Simulation summary

| Compound | Symmetry | System | Functional | Remark | Result |
|---|---|---|---|---|---|
| Ge(100)-(2×1):H (one H on each dimer atom) with 3.1 H per nm² replaced by Br | - | reaction H(surface) + HBr(g) → Br(surface) + H2(g), lateral cell area of 1.28 nm² | RPBE//r2SCAN+rVV10 | r2SCAN+rVV10 missed its lab check on metals | mean reaction energy (from zero up to this coverage) -0.68 eV; mean reaction energy (from 1.6 per nm² up to this coverage) -0.63 eV |
| short-circuited RuO₂(100)/Pca2_1-Hf₀.₅Zr₀.₅O₂(001)/RuO₂(100) heterostructure with each electrode terminated by its O plane | - | 8 cation planes thick, ordered alloy, rutile RuO2 strained to fit the film, abrupt single-domain model, polarization counted from cubic fluorite, with 1/2 O removed and 1/2 N added for each outermost cation at its top interface | PBEsol on r2SCAN+rVV10 geometries | not checked against measurements; an electrode reconstructed; sensitive to spin | difference between the polarities in the two interfaces' mean electron barrier (polarized up minus down) 0.42 eV |
| pseudomorphic Al0.25Ga0.75N on GaN(0001) | - | N atom (bonded to 4 Ga at 1.91 to 1.97 Å; 2.6 Å from the defect's centre; 1.6 Å into the GaN from the interface at the Ga face (0001) of GaN) at an N vacancy with added F (charge 0; 2.2 Å into the GaN from the interface at the Ga face (0001) of GaN) in a stack | PBEsol ΔSCF on HSE06 geometries | atoms' shifts narrowly missed their lab check; one small model of the interface; the alloy is an ordered stand-in | core-level N 1s binding-energy shift (relative to the mean line inside the GaN without the defect) 0.04 eV; initial-state part of the N 1s shift (relative to the mean line inside the GaN without the defect) 0.01 eV; final-state (screening) part of the N 1s shift (relative to the mean line inside the GaN without the defect) 0.03 eV |
| hydroxylated monoclinic ZrO₂(1̄11) surface (4.5 bridging OH/nm²) | - | N atom (in C6H17HfN2O; bonded to 2 C and Hf, and to Zr of the surface) of the adsorbed product of the step O-Hf(NEtMe)3* + H2O → O-Hf(NEtMe)2(OH)* + HNEtMe (earlier: Hf(NEtMe)4 binds at O-H and loses NEtMe as HNEtMe), adsorbate coverage of 0.75 per nm² | HSE06 ΔSCF on r2SCAN+rVV10 geometries | its lab check passed, but had no case like this; the product may have lower forms | core-level N 1s binding energy (from the vacuum level of the adsorbate-free surface, calibrated to one measured line) 402.60 eV |
| Si(100)-p(2×2) (clean, buckled dimers) | - | C atom (in C8H21N2Si; bonded to 3 H and C; one of 6 alike) of reacted SiH2(NHtBu)2 (split into C8H21N2Si (on Si) and H (on Si)), adsorbate coverage of 0.42 per nm² | PBEsol ΔSCF on r2SCAN+rVV10 geometries | its lab check passed, but had no case like this; other products may be lower | core-level C 1s binding energy (from the vacuum level of the adsorbate-free surface, calibrated to one measured line) 289.88 eV |
| aluminium nitride (AlN) | - | vanadium-for-Al substitution, charge -1, spin 3/2, about C1 symmetry, nucleus: Al with 4 N at 1.85 to 1.91 Å, 3.03 Å from the atom with the most spin, mean of 2 alike | hybrid DFT (HSE06) | the isotropic part lacks core polarization | principal ²⁷Al hyperfine value (smallest in size) 4.30 MHz; principal ²⁷Al hyperfine value (middle in size) 4.53 MHz; principal ²⁷Al hyperfine value (largest in size) 6.35 MHz |
| pristine ruthenium (0001) substrate | - | N atom (bonded to C and Mo, and to Ru of the surface) of intact adsorbed Mo(NtBu)2(NMe2)2, adsorbate coverage of 0.63 per nm² | RPBE ΔSCF on r2SCAN+rVV10 geometries | not checked against measurements; partly dissociated, with a bond stretched by over 18% | core-level N 1s binding-energy shift (relative to N bonded to C and Mo in gaseous Mo(NtBu)2(NMe2)2, after adding the adsorbate-free surface's work function) -0.03 eV |
| polar orthorhombic hafnium(IV) oxide | Pca2₁ | Sr_Hf-Sr_Hf complex, charge -1, spin 1/2, about C1 symmetry, nucleus: Sr with 8 O at 2.31 to 3.12 Å, part of the defect, 3.35 Å from the atom with the most spin | DD-PBE0 on HSE06 geometries | the electron may be partly the host's own; the isotropic part lacks core polarization | isotropic ⁸⁷Sr hyperfine coupling a 0.02 MHz; axial ⁸⁷Sr hyperfine coupling b (A∥ = a + 2b) -0.05 MHz |
| the reaction MoOCl4* → MoOCl3* + Cl* on Si-terminated tetragonal MoSi2(112) precovered with 6.5 Cl per nm² | - | 1.24 nm² cell | harmonic transition-state theory on rev-vdW-DF2 | this method missed its lab check on clean surfaces' barriers; the surface itself rearranges; the layer rearranges into a higher form than its reference, and a lower one may exist; an adsorbed state may be short-lived; the saddle has no imaginary mode on a rigid slab; may include a further rebuilding of the surface; may be too fast, as any rise to the separated fragments isn't counted | log10 of the forward rate constant in s⁻¹ (200 °C) 3.2; log10 of the forward rate constant in s⁻¹ (300 °C) 4.4; log10 of the forward rate constant in s⁻¹ (400 °C) 5.3 |
| Cl/W(110) with 7.1 Cl per nm² added to the bare surface | - | one impact of a neutral 25 eV Ar atom, incident along the normal, aimed at a point 0.1 Å from the highest atom, which is Cl, on a line that passes 0.08 Å from Cl 1.9 Å above the top and 1.30 Å from W 0.1 Å below the top, slab at 0 K | RPBE on r2SCAN geometries | not checked against measurements; one trajectory, not a mean; too near zero to tell its sign | lasting energy change (of the relaxed slab and whatever left it, at rest, over the untouched slab and the free projectile) 0.03 eV |
| cubic yttrium sesquioxide | - | Hf_Y-V_Y complex, net charge -2, on 6-fold Y (Y–O distance 2.28 Å) and 6-fold Y (Y–O distances 2.25 to 2.33 Å) sites | DFT (r2SCAN) | such values missed their lab check | initial-state O 1s binding-energy shift from the perfect crystal (one atom 1.5 Å from the defect's centre) -0.78 eV; initial-state O 1s binding-energy shift from the perfect crystal (one atom 1.6 Å from the defect's centre) -0.66 eV; initial-state O 1s binding-energy shift from the perfect crystal (one atom 2.9 Å from the defect's centre, the lower in value of 2 sorts there) -0.34 eV; initial-state O 1s binding-energy shift from the perfect crystal (one atom 2.9 Å from the defect's centre, the higher in value of 2 sorts there) -0.22 eV; initial-state O 1s binding-energy shift from the perfect crystal (one atom 3.0 Å from the defect's centre) -1.21 eV; initial-state O 1s binding-energy shift from the perfect crystal (one atom 3.2 Å from the defect's centre) -0.29 eV |
| gaseous Ti(CF3)4⁺ | - | doublet, in loosely held pieces, cation of: tetrakis(trifluoromethyl)titanium | ωB97X-D3(BJ) | DFT may falsely share the charge between the ion's pieces | shortest Ti-C distance 2.207 Å |
| single interstitial Co atom in a-ZrSiO₄ | - | midgap Fermi level | HSE06 on r2SCAN geometries | not checked against measurements; a learned potential made the glass | most stable charge state 2 e |
| H at the Σ13 (510)[001] symmetric tilt grain boundary in fcc Cu | - | interstitial, 3.07 solute atoms per nm² | PBEsol + Landauer transport | the same calculation in r2SCAN missed its lab check on pure metals' clean boundaries; may not be converged | specific resistance added to the clean boundary's 0.072 fΩ m²; specific resistance 0.184 fΩ m²; mean electron reflection probability 17.2 %; Landauer conductance per area 0.9377 ×10¹⁵ S/m² |
| bare CoSi2(111), ending in a Si-Co-Si trilayer | - | ordered monolayer of the phosphonic acid C8H19O3P (R-PO(OH)2 → RPO3H* + ½ H2, R = octyl) | rev-vdW-DF2 | this kind of calculation missed its lab check; at one density or more, a packing that reacted further is lower, so the layer may not last; at one density or more, a proton has passed between the heads, so the equation gives their average form; at one density or more, includes a rearrangement of the surface | packing density with the lowest energy per molecule (out of 3.28 and 4.1) 4.10 molecules/nm² |
| CH2C(C)CH2 adsorbed on Al-terminated NiAl(100) | - | - | r2SCAN+rVV10//rev-vdW-DF2 | the same calculation in rev-vdW-DF2 missed its lab check | formation energy (against CH4(g) and H2(g)) 3.47 eV |